First-principles data

| crystal | symmetry | case | method | remark | result |
|---|---|---|---|---|---|
| Hf₃Co₆B₃Si₂Ge | Fmm2, #42 | - | HISS | - | N(E) within ~0.4 eV of EF 0.223 states/eV per atom |
| MnNi₂In₃ | P4/mmm, #123 | 6 GPa | optPBE-vdW | - | N(E) within ~0.4 eV of EF 0.522 states/eV per atom; highest spin moment of any atom 2.902 μ_B |
| IrRh₅Al₈ | P2/m, #10 | (001)-plane biaxial strain: -1.5% | DFT-r2SCAN | - | N(E) within ~0.4 eV of EF 0.394 states/eV per atom; average in-plane stress (tensile positive) -4.854 GPa |
| W3MoCu2Al10 | P4/mmm | -1% biaxial strain in the (001) plane | DFT-HSE06 | doubtful: the average over energy may be far from the value at the Fermi level itself, and can even change the other way | N(E) within ~0.4 eV of EF 0.076 states/eV per atom |
| Pd₈Mn | I4/mmm, #139 | spin-polarized, FM | DFT-HSE06 | - | N(E) within ~0.4 eV of EF 0.460 states/eV per atom; spin polarization near the Fermi level -53.16 %; highest spin moment of any atom 4.393 μ_B |
| W₃PtS₆Se₂ | P3m1, #156 | fixed Zr₃PtS₆Se₂ cell | HLE17 | - | N(E) within ~0.4 eV of EF 0.740 states/eV per atom |
| Hf₄Au₄BiSb₃ | Fmm2, #42 | - | r2SCAN+rVV10 | - | N(E) within ~0.4 eV of EF 0.447 states/eV per atom |
| MnFe3 | P4/mmm | - | DFT-r2SCAN | - | N(E) within ~0.4 eV of EF 0.596 states/eV per atom; spin polarization near the Fermi level 11.07 %; highest spin moment of any atom 2.754 μ_B |